{"formula": "CsRb2BiF6", "sg": "R3, #146", "xc": "PBEsol", "volume per atom [A^3/atom]": 23.4}